First-principles data

Compound & Space group & System & Theory & Q$_{Bader}$(Re), q = +3 [e] & Q$_{Bader}$(Re), q = +2 [e] & Q$_{Bader}$(Re), q = +1 [e] \\
\hline
MgZnSe2 & P-4m2 & Re on Mg's site, an ordered alloy & r2SCAN+rVV10 & 1.06 & 0.96 & 0.82 \\